{"formula": "Al2Au", "sg": "Fm-3m, no. 225", "case": "freestanding 2.9 nm (100) film, 19 atomic planes, top and bottom surfaces terminated by aluminum", "xc": "r²SCAN", "remark": "not checked against measurements", "excess energy over the bulk crystal (0 K, surplus atoms referred to Al metal) [eV/atom]": 0.129, "excess energy per nominal surface area (0 K, surplus atoms referred to Al metal) [J/m²]": 1.66}
{"formula": "NTa", "sg": "Fm-3m, no. 225", "case": "freestanding 0.64 nm (111) film, 5 atomic planes, top and bottom surfaces terminated by tantalum", "xc": "PBEsol on rescaled r2SCAN geometries", "remark": "not checked against measurements", "excess energy over the bulk crystal (0 K, surplus atoms referred to Ta metal) [eV/atom]": 0.539, "excess energy per nominal surface area (0 K, surplus atoms referred to Ta metal) [J/m²]": 2.60}
{"formula": "Si2Zr", "sg": "Cmcm, no. 63", "case": "freestanding 1.83 nm (001) film, 10-atomic-layer-thick film", "xc": "RPBE on rescaled r2SCAN geometries", "remark": "not checked against measurements", "excess energy over the bulk crystal (0 K) [eV/atom]": 0.151, "excess energy per nominal surface area (0 K) [J/m²]": 1.30}
{"formula": "PdSi", "sg": "Pnma", "case": "free-standing 0.47 nm diameter [010] nanowire, 4 atoms per repeat, as Pd2Si2", "xc": "r²SCAN", "remark": "not checked against measurements", "excess energy over the bulk crystal (0 K) [eV/atom]": 1.363, "excess energy per nominal surface area (0 K) [J/m²]": 1.73}
{"formula": "Al3Hf", "sg": "I4/mmm", "case": "free-standing 1.05 nm diameter [100] nanowire, D022 structure, 20 atoms per repeat, as Al15Hf5", "xc": "RPBE on rescaled r2SCAN geometries", "remark": "not checked against measurements; partly reconstructed from the ideal cut", "excess energy over the bulk crystal (0 K) [eV/atom]": 0.683, "excess energy per nominal surface area (0 K) [J/m²]": 1.65}
{"formula": "Co", "sg": "Fm-3m, no. 225", "case": "free-standing [111] NW (diameter 0.47 nm), 10 atoms per period", "xc": "PBEsol", "remark": "not checked against measurements; partly reconstructed from the ideal cut", "excess energy over the bulk crystal (0 K) [eV/atom]": 1.668, "excess energy per nominal surface area (0 K) [J/m²]": 3.02}
{"formula": "NbSi2", "sg": "P6222", "case": "free-standing 0.59 nm diameter [2-1-10] nanowire, 9 atoms per repeat, as Nb3Si6", "xc": "r²SCAN", "remark": "not checked against measurements; partly reconstructed from the ideal cut; magnetic here, unlike the bulk, perhaps spuriously", "excess energy over the bulk crystal (0 K) [eV/atom]": 1.286, "excess energy per nominal surface area (0 K) [J/m²]": 2.08}
{"formula": "OsSi", "sg": "Pm-3m, no. 221", "case": "freestanding 1.03 nm (100) film, 7 atomic planes, top and bottom surfaces terminated by silicon", "xc": "RPBE on rescaled r2SCAN geometries", "remark": "not checked against measurements", "excess energy over the bulk crystal (0 K, surplus atoms referred to diamond Si) [eV/atom]": 0.304, "excess energy per nominal surface area (0 K, surplus atoms referred to diamond Si) [J/m²]": 1.93}